DFT results

detailed balance with unit sticking on RPBE//rev-vdW-DF2 predicts that CH₃(ads) on Mo(110) (remark: the same calculation in rev-vdW-DF2 missed its lab check on binding energies) has a log10 of the rate constant for desorption in s⁻¹ at 200 °C of -4.3, a log10 of the rate constant for desorption in s⁻¹ at 300 °C of -0.7 and a log10 of the rate constant for desorption in s⁻¹ at 400 °C of 1.9.

detailed balance with unit sticking on rev-vdW-DF2 gives AlH₂(2,4-pentanedionate) on RhAl(110) with Al/Rh termination (acac: acetylacetonate) (remark: this method missed its lab check on binding energies) a log10 of the rate constant for desorption in s⁻¹ at 200 °C of -15.6, a log10 of the rate constant for desorption in s⁻¹ at 300 °C of -9.8 and a log10 of the rate constant for desorption in s⁻¹ at 400 °C of -5.8.

detailed balance with unit sticking on rev-vdW-DF2 predicts that N(CH₃)₃(ads) on Co(0001) (remark: this method missed its lab check on binding energies) has a log10 of the rate constant for desorption in s⁻¹ at 200 °C of 6.8, a log10 of the rate constant for desorption in s⁻¹ at 300 °C of 8.5 and a log10 of the rate constant for desorption in s⁻¹ at 400 °C of 9.6.

detailed balance with unit sticking on r2SCAN+rVV10//rev-vdW-DF2 predicts that Al(C₂H₅)₂Cl(ads) on Al₃Ti(110) with Al termination (remark: the same calculation in rev-vdW-DF2 missed its lab check on binding energies; some starts fell apart, so it may be short-lived) has a log10 of the rate constant for desorption in s⁻¹ at 200 °C of 4.1, a log10 of the rate constant for desorption in s⁻¹ at 300 °C of 6.4 and a log10 of the rate constant for desorption in s⁻¹ at 400 °C of 8.0.

detailed balance with unit sticking on rev-vdW-DF2 predicts that C₂H₄(ads) on TaSi₂(10-12) with Si termination (remark: this method missed its lab check on binding energies) has a log10 of the rate constant for desorption in s⁻¹ at 200 °C of 6.4, a log10 of the rate constant for desorption in s⁻¹ at 300 °C of 8.3 and a log10 of the rate constant for desorption in s⁻¹ at 400 °C of 9.6.

detailed balance with unit sticking on RPBE//rev-vdW-DF2 gives CH2CHCCH adsorbed on Co/Si-terminated CoSi2(110) (remark: the same calculation in rev-vdW-DF2 missed its lab check on binding energies) a log10 of the rate constant for desorption in s⁻¹ at 200 °C of 1.5, a log10 of the rate constant for desorption in s⁻¹ at 300 °C of 4.6 and a log10 of the rate constant for desorption in s⁻¹ at 400 °C of 6.7.

detailed balance with unit sticking on RPBE//rev-vdW-DF2 predicts that AlH₂(CH₃)(ads) on RuAl(100) with Al termination (remark: the same calculation in rev-vdW-DF2 missed its lab check on binding energies) has a log10 of the rate constant for desorption in s⁻¹ at 200 °C of -1.6, a log10 of the rate constant for desorption in s⁻¹ at 300 °C of 1.8 and a log10 of the rate constant for desorption in s⁻¹ at 400 °C of 4.1.

detailed balance with unit sticking on optB88-vdW//rev-vdW-DF2 predicts that adsorbed HI on the Al-terminated γ-TiAl(110) surface (remark: the same calculation in rev-vdW-DF2 missed its lab check on binding energies) has a log10 of the rate constant for desorption in s⁻¹ at 200 °C of 11.4, a log10 of the rate constant for desorption in s⁻¹ at 300 °C of 11.8 and a log10 of the rate constant for desorption in s⁻¹ at 400 °C of 12.1.

detailed balance with unit sticking on rev-vdW-DF2 predicts that MoH2Cp2 adsorbed on Mo/N-terminated β-Mo2N(001) (remark: this method missed its lab check on binding energies) has a log10 of the rate constant for desorption in s⁻¹ at 200 °C of -23.7, a log10 of the rate constant for desorption in s⁻¹ at 300 °C of -16.4 and a log10 of the rate constant for desorption in s⁻¹ at 400 °C of -11.2.

detailed balance with unit sticking on r2SCAN+rVV10//rev-vdW-DF2 gives Si₃H₈ adsorbed on the Si/Ti-terminated Ti₅Si₃(0001) surface (remark: the same calculation in rev-vdW-DF2 missed its lab check on binding energies; run without spin, with rev-vdW-DF2's change with spin added; the program warned about an electronic state) a log10 of the rate constant for desorption in s⁻¹ at 200 °C of -10.8, a log10 of the rate constant for desorption in s⁻¹ at 300 °C of -5.8 and a log10 of the rate constant for desorption in s⁻¹ at 400 °C of -2.3.

detailed balance with unit sticking on r2SCAN+rVV10//rev-vdW-DF2 gives CH3CH2CH3 adsorbed on Co/Si-terminated CoSi(100) (remark: the same calculation in rev-vdW-DF2 missed its lab check on binding energies; the slab's lower magnetic state isn't used) a log10 of the rate constant for desorption in s⁻¹ at 200 °C of 9.7, a log10 of the rate constant for desorption in s⁻¹ at 300 °C of 10.6 and a log10 of the rate constant for desorption in s⁻¹ at 400 °C of 11.2.

detailed balance with unit sticking on optB88-vdW//rev-vdW-DF2 predicts that C₂H₂ adsorbate on Ni-terminated δ-Ni₂Si(100) (lattice axes b < a < c) (remark: the same calculation in rev-vdW-DF2 missed its lab check on binding energies) has a log10 of the rate constant for desorption in s⁻¹ at 200 °C of -3.1, a log10 of the rate constant for desorption in s⁻¹ at 300 °C of 0.4 and a log10 of the rate constant for desorption in s⁻¹ at 400 °C of 2.9.

detailed balance with unit sticking on rev-vdW-DF2 gives SiClI3 adsorbed on Si-terminated C54-TiSi2(111) (remark: this method missed its lab check on binding energies) a log10 of the rate constant for desorption in s⁻¹ at 200 °C of 10.2, a log10 of the rate constant for desorption in s⁻¹ at 300 °C of 11.3 and a log10 of the rate constant for desorption in s⁻¹ at 400 °C of 12.1.

detailed balance with unit sticking on RPBE//rev-vdW-DF2 gives N₂(ads) on Ru(0001) (remark: the same calculation in rev-vdW-DF2 missed its lab check on binding energies) a log10 of the rate constant for desorption in s⁻¹ at 200 °C of 12.6, a log10 of the rate constant for desorption in s⁻¹ at 300 °C of 13.1 and a log10 of the rate constant for desorption in s⁻¹ at 400 °C of 13.3.

detailed balance with unit sticking on rev-vdW-DF2 gives (CH₃)₃CNH₂(ads) on Mo₅Si₃(110) with Si termination (remark: this method missed its lab check on binding energies) a log10 of the rate constant for desorption in s⁻¹ at 200 °C of 7.3, a log10 of the rate constant for desorption in s⁻¹ at 300 °C of 9.0 and a log10 of the rate constant for desorption in s⁻¹ at 400 °C of 10.2.

detailed balance with unit sticking on RPBE//rev-vdW-DF2 gives MoOCl₃(ads) on Mo₃Si(110) with Si termination (remark: the same calculation in rev-vdW-DF2 missed its lab check on binding energies) a log10 of the rate constant for desorption in s⁻¹ at 200 °C of 8.0, a log10 of the rate constant for desorption in s⁻¹ at 300 °C of 10.0 and a log10 of the rate constant for desorption in s⁻¹ at 400 °C of 11.4.

detailed balance with unit sticking on rev-vdW-DF2 gives CO adsorbed on the Al/Ir-terminated IrAl(110) surface (remark: this method missed its lab check on binding energies) a log10 of the rate constant for desorption in s⁻¹ at 200 °C of -6.7, a log10 of the rate constant for desorption in s⁻¹ at 300 °C of -2.8 and a log10 of the rate constant for desorption in s⁻¹ at 400 °C of -0.1.

detailed balance with unit sticking on r2SCAN+rVV10//rev-vdW-DF2 gives surface-bound CuI on aluminum-terminated θ-CuAl₂(001) (remark: the same calculation in rev-vdW-DF2 missed its lab check on binding energies) a log10 of the rate constant for desorption in s⁻¹ at 200 °C of -20.7, a log10 of the rate constant for desorption in s⁻¹ at 300 °C of -14.3 and a log10 of the rate constant for desorption in s⁻¹ at 400 °C of -9.9.

detailed balance with unit sticking on r2SCAN+rVV10//rev-vdW-DF2 gives cyclic CH₂CH₂CH₂CH₂CHCH adsorbed on the Si-terminated (10-11) surface of hexagonal MoSi₂ (remark: the same calculation in rev-vdW-DF2 missed its lab check on binding energies) a log10 of the rate constant for desorption in s⁻¹ at 200 °C of 1.4, a log10 of the rate constant for desorption in s⁻¹ at 300 °C of 4.2 and a log10 of the rate constant for desorption in s⁻¹ at 400 °C of 6.2.

detailed balance with unit sticking on r2SCAN+rVV10//rev-vdW-DF2 predicts that the Si-terminated TiSi(210) slab with SiH₃Br adsorbed (bulk axes b < c < a) (remark: the same calculation in rev-vdW-DF2 missed its lab check on binding energies) has a log10 of the rate constant for desorption in s⁻¹ at 200 °C of -0.1, a log10 of the rate constant for desorption in s⁻¹ at 300 °C of 2.8 and a log10 of the rate constant for desorption in s⁻¹ at 400 °C of 4.8.

detailed balance with unit sticking on rev-vdW-DF2 gives RhCp(CO)2 adsorbed on Si-terminated MnP-type RhSi(011) (axes b < a < c) (remark: this method missed its lab check on binding energies; some starts fell apart, so it may be short-lived) a log10 of the rate constant for desorption in s⁻¹ at 200 °C of -2.0, a log10 of the rate constant for desorption in s⁻¹ at 300 °C of 1.5 and a log10 of the rate constant for desorption in s⁻¹ at 400 °C of 3.9.

detailed balance with unit sticking on optB88-vdW//rev-vdW-DF2 predicts that Al(N(CH3)2)2(EtCp) adsorbed on Al/Co-terminated CoAl(110) (remark: the same calculation in rev-vdW-DF2 missed its lab check on binding energies) has a log10 of the rate constant for desorption in s⁻¹ at 200 °C of -12.4, a log10 of the rate constant for desorption in s⁻¹ at 300 °C of -6.5 and a log10 of the rate constant for desorption in s⁻¹ at 400 °C of -2.3.

detailed balance with unit sticking on rev-vdW-DF2 gives TaBr₃(ads) on nitrogen-terminated ε-TaN(10-11) (remark: this method missed its lab check on binding energies) a log10 of the rate constant for desorption in s⁻¹ at 200 °C of -44.5, a log10 of the rate constant for desorption in s⁻¹ at 300 °C of -33.4 and a log10 of the rate constant for desorption in s⁻¹ at 400 °C of -25.7.

detailed balance with unit sticking on r2SCAN+rVV10//rev-vdW-DF2 predicts that AlH2(acac) adsorbed on Ni(111) (acac: acetylacetonate) (remark: the same calculation in rev-vdW-DF2 missed its lab check on binding energies; a bond is so stretched that an adsorbate may be little more than its pieces; a pose with a barely broken bond is lower; some starts fell apart, so it may be short-lived) has a log10 of the rate constant for desorption in s⁻¹ at 200 °C of -7.7, a log10 of the rate constant for desorption in s⁻¹ at 300 °C of -3.1 and a log10 of the rate constant for desorption in s⁻¹ at 400 °C of 0.1.